Calculated properties

| crystal | space group | system | method | remark | result |
|---|---|---|---|---|---|
| Sc-Cu-In compound ScCuIn$_2$ | I4/mmm | - | r2SCAN+rVV10 | - | bulk modulus B$_0$ 85 GPa |
| barium tin oxide (BaSn$_4$O$_9$) | P321 | (11$\bar{2}$1) facet | r2SCAN | - | surface energy σ 0.8 J/m2 |
| Mn-Fe-Ga compound MnFeGa | Pnma | - | r2SCAN | - | volumetric mass density 7.57 g/cm³; ΔE vs. competing phases 13 meV per atom; cohesion energy 3.74 eV per atom; density of states at the Fermi level 0.40 per eV per atom |
| sodium arsenide (NaAs) | P2$_1$/c | - | r2SCAN | - | atomic volume 23 Å3/atom |
| Zr$_3$GeO$_8$ | I$\bar{4}$2m | - | r2SCAN | - | optical dielectric constant 4.78; wavenumber of the lowest optical phonon at the Γ point 134 cm-1; highest Γ-point phonon frequency including LO–TO splitting 797 cm-1 |
| Y3InO6 | Ia-3 | - | MPB, on r2SCAN with the gap of HSE06 | - | shortest wavelength with anomalous dispersion in a waveguide 632 nm |
| zirconium palladium antimonide (Zr$_2$PdSb$_3$) | P$\bar{4}$m2 | - | rev-vdW-DF2 | - | formation energy -0.6 eV per atom |
| YSb5O14 | Pnma | - | r2SCAN | - | net magnetization 0.0 μB per atom |
| CaMnO$_2$Cl | C2/m | - | r2SCAN | - | bulk modulus B$_0$ 72 GPa |
| Bi$_2$OS$_2$ | P4/nmm | temperature: 300, mass of: S, mass: 79.0 | Boltzmann equation in r2SCAN+rVV10, with S's mass set to 79 | - | orientation-averaged phonon thermal conductivity at 300 K from the Boltzmann transport equation using r²SCAN and a modified mass for one element 2.37 W m⁻¹ K⁻¹; largest principal value of the r2SCAN BTE lattice thermal conductivity tensor at 300 K with the mass of one element artificially altered 3.16 W m⁻¹ K⁻¹; κ$_{lat}$ along the lowest-conductivity axis (T = 300 K, BTE, r²SCAN, mass of one atomic species changed) 0.78 W m⁻¹ K⁻¹; r2SCAN-BTE phonon thermal conductivity anisotropy factor (highest/lowest direction) at 300 K after changing the atomic mass of one element 4.06; orientationally averaged lattice thermal conductivity κ$_l$ at 300 K with monoisotopic elements and mass substitution on one species (Peierls–Boltzmann equation, r2SCAN) 2.37 W m⁻¹ K⁻¹; r²SCAN BTE mode-averaged phonon linewidth normalized by frequency at 300 K with mass substitution on one element 4.71 % |
| Sr$_2$P$_2$Se$_6$ | P2$_1$/c | - | Boltzmann equation in r2SCAN+rVV10 | - | fractional contribution of intermode tunnelling to κ$_{ph}$ at T = 300 K from the phonon Boltzmann equation in r2SCAN 10.84 %; max/min LTC anisotropy at 300 K (DFT-r2SCAN + BTE) 1.31; minimum over directions of the lattice thermal conductivity κ$_l$ at 300 K from r2SCAN Boltzmann transport 1.20 W m⁻¹ K⁻¹; mean relative spectral width of the phonon modes at 300 K from Boltzmann transport theory at the r²SCAN level 1.83 %; average lattice thermal conductivity at 300 K from the Boltzmann transport equation with r2SCAN 1.34 W m⁻¹ K⁻¹ |
| manganese tin germanide (Mn$_3$Sn$_2$Ge) | P6/mmm | - | r2SCAN | - | saturation magnetization 0.81 T; Fermi-level spin polarization magnitude 26 %; energy of the lowest non-ferromagnetic order relative to the ferromagnetic state 7 meV per magnetic atom |
| TaGe2 | P6222 | - | phonons alone in r2SCAN, at 300 K | - | r2SCAN electron mean free path at 300 K 5.1 nm |
| titanium tin oxide (Ti$_3$Sn$_7$O$_{20}$) | Cmmm | - | r2SCANh | - | formation energy -2.3 eV per atom |
| TlTeI$_3$ | P1 | - | AMSET without the carriers' screening of phonons (r2SCAN's bands fitted to HSE06's, with spin-orbit coupling) | - | fraction of hole scattering due to polar phonons in the pure crystal at 900 K 92 %; ratio of the maximum p-type power factor along the best axis to the worst-axis power factor at the same carrier concentration (AMSET, 900 K) 2.1; maximum p-type power factor along the best axis at 900 K from AMSET 1.6 μW/(cm K²); AMSET-predicted p-type electrical conductivity at a carrier density of 10¹⁹ cm⁻³ and T = 900 K 1 S/cm; AMSET-calculated mobility at 900 K for a hole concentration of 10¹⁹ cm⁻³ 1 cm²/(V s) |
| tetraphosphorus triselenide | Pnma | - | HSE06 | - | theoretical bandgap energy 2.4 eV |
| BiCoTeO6 | P-31c | - | r2SCAN+U | - | rigidity modulus 76 GPa; E-modulus 198 GPa |
| magnesium cadmium telluride (MgCd$_2$Te$_3$) | Cc | - | r2SCAN | - | λ (r2SCAN, 0.05 holes/atom) 0.228; ω$_{log}$ (r2SCAN, 0.05 holes/atom) 6.3 meV; anisotropic T$_c$ at a doping of 0.05 holes per atom (r2SCAN) 0.0 K; r2SCAN superconducting transition temperature at a doping of 0.05 holes per atom 0.0 K |
| Pr-Pt-Al compound PrPtAl | P$\bar{6}$2m | - | linear response in PBEsol | - | electron-phonon coupling parameter λ$_{el}$-ph 0.48 |
| ZnAlAsS | R3m | - | r2SCAN+rVV10 | - | κ$_{ph}$,a (300 K, r2SCAN BTE) 19.67 W m⁻¹ K⁻¹; r2SCAN lattice thermal conductivity κ$_L$ in the b direction at 300 K from the phonon Boltzmann equation 19.67 W m⁻¹ K⁻¹; lattice contribution to the c-axis thermal conductivity at 300 K from Boltzmann transport theory at the r2SCAN level 18.41 W m⁻¹ K⁻¹; phonon mean free path at 50% cumulative lattice thermal conductivity at 300 K (BTE, r2SCAN) 191.1 nm; κ$_L$ (avg., isotopically pure, 300 K, r2SCAN-BTE) 19.87 W m⁻¹ K⁻¹; r2SCAN BTE 4ph share of heat-carrying phonon scattering at T = 300 K 11.6 % |
| calcium magnesium telluride (Ca$_3$MgTe$_4$) | Cmmm | - | HSE06 | - | theoretical minimum vertical gap between the valence and conduction bands 2.40 eV |
| cesium yttrium telluride (CsYTe$_4$) | P4/nbm | - | r2SCAN+rVV10 | - | atomic volume 37 Å3/atom |
| B2 OsAl | - | (111) facet | PBEsol | - | surface energy σ 2.8 J/m2 |
| barium ytterbium tantalum oxide (Ba$_2$YbTaO$_6$) | Fm$\bar{3}$m | - | r2SCAN | the magnetic order is undecided | maximum local magnetic moment 0.94 Bohr magnetons; saturation magnetization 0.08 T; energy of the lowest non-ferromagnetic order relative to the ferromagnetic state 0.0 meV per magnetic atom |